DFT results

Compound  System  Functional  Remark  out-of-plane IR intensity per cell [km/mol]
Si(100)-(2×1), with one NH2 and one H on each dimer, and every NH2 on the same side of the row  band of the symmetric N-H stretch of weakly hydrogen-bonded NH2 bonded to Si (one mode per cell) at the reacting site after the step N-H* + MoO2Cl2 → N-MoO2Cl* + HCl, 1.2 nm² cell  PBEsol  not checked against measurements; the product may have lower forms  13
hydroxylated (101) face of α-cristobalite SiO2 with 4.9 OH nm⁻² present as single silanols  band of the antisymmetric deformation of CH3 bonded to In (4 modes per cell) at the reacting site after the step O-H* + InMe3 → O-InMe2* + CH4, 1.6 nm² cell  rev-vdW-DF2  not checked against measurements; the product may have lower forms  3.1